Simulation summary

| compound | case | functional | remark | result |
|---|---|---|---|---|
| beta-Si3N4 | titanium–phosphorus complex (Ti_Si–P_Si), charge 0, spin 1/2, about C1 symmetry, nucleus: Si with 4 N at 1.68 to 1.74 Å, 3.13 Å from the atom with the most spin | HSE06 | - | integrated spin magnetization in the atom's Voronoi volume 0.003 electrons; integrated s spin density inside the atomic PAW sphere 0.002 electrons; local p-channel spin population (PAW-sphere projection) 0.002 electrons |
| (0001) surface of AlN, three quarters of its topmost aluminum atoms capped by OH and the remainder by H2O, after exchanging 9.0 OH per square nanometer for bromine | 1.00 nm² supercell | r²SCAN+rVV10 | a rebuilt layer, which a real surface needn't reach; from a provisional projection; the polar slab has an unscreened field; the starting surface has a lower form | mean Br-Al ICOHP for added Br bonded to 1 Al -6.62 eV; average Br–Al ICOBI of added Br atoms coordinated to 1 Al 0.88 |